DFT results

[a learned potential, on a structure that the potential relaxed and DFT didn't] Nd5Sc3O12 in Pna21, no. 33: V_MLIP (MLIP-relaxed geometry, not DFT-relaxed) = 13.47 Å^3/atom, formation energy from a machine-learning potential on its own relaxed structure without DFT relaxation = -3.806 eV per atom, ML-potential decomposition energy (negative if stable, structure relaxed by the potential and not by DFT) = 50 meV per atom
[a learned potential, on a structure that the potential relaxed and DFT didn't] BiCo2FeO6 in C2/m: V_MLIP (MLIP-relaxed geometry, not DFT-relaxed) = 11.70 Å^3/atom, formation energy from a machine-learning potential on its own relaxed structure without DFT relaxation = -1.301 eV per atom, ML-potential decomposition energy (negative if stable, structure relaxed by the potential and not by DFT) = 95 meV per atom
[a learned potential, on a structure that the potential relaxed and DFT didn't] Pb2OsO5 in C2/c, no. 15: V_MLIP (MLIP-relaxed geometry, not DFT-relaxed) = 13.57 Å^3/atom, formation energy from a machine-learning potential on its own relaxed structure without DFT relaxation = -1.077 eV per atom, ML-potential decomposition energy (negative if stable, structure relaxed by the potential and not by DFT) = 17 meV per atom
[a learned potential, on a structure that the potential relaxed and DFT didn't] Li3AlGeO5 in Cm, no. 8: V_MLIP (MLIP-relaxed geometry, not DFT-relaxed) = 7.97 Å^3/atom, formation energy from a machine-learning potential on its own relaxed structure without DFT relaxation = -2.573 eV per atom, ML-potential decomposition energy (negative if stable, structure relaxed by the potential and not by DFT) = 44 meV per atom
[a learned potential, on a structure that the potential relaxed and DFT didn't] Li13Sm4Cu4Cd3 in Cmmm, no. 65: V_MLIP (MLIP-relaxed geometry, not DFT-relaxed) = 20.04 Å^3/atom, formation energy from a machine-learning potential on its own relaxed structure without DFT relaxation = -0.071 eV per atom, ML-potential decomposition energy (negative if stable, structure relaxed by the potential and not by DFT) = 65 meV per atom
[a learned potential, on a structure that the potential relaxed and DFT didn't] LiBaF3 in Pm-3m: V_MLIP (MLIP-relaxed geometry, not DFT-relaxed) = 12.38 Å^3/atom, formation energy from a machine-learning potential on its own relaxed structure without DFT relaxation = -3.821 eV per atom, ML-potential decomposition energy (negative if stable, structure relaxed by the potential and not by DFT) = -12 meV per atom
[a learned potential, on a structure that the potential relaxed and DFT didn't] Be2GaBS5 in P1, no. 1: V_MLIP (MLIP-relaxed geometry, not DFT-relaxed) = 15.93 Å^3/atom, formation energy from a machine-learning potential on its own relaxed structure without DFT relaxation = -0.940 eV per atom, ML-potential decomposition energy (negative if stable, structure relaxed by the potential and not by DFT) = 37 meV per atom
[a learned potential, on a structure that the potential relaxed and DFT didn't] BaRh4Si4 in I422, no. 97: V_MLIP (MLIP-relaxed geometry, not DFT-relaxed) = 17.35 Å^3/atom, formation energy from a machine-learning potential on its own relaxed structure without DFT relaxation = -0.665 eV per atom, ML-potential decomposition energy (negative if stable, structure relaxed by the potential and not by DFT) = 189 meV per atom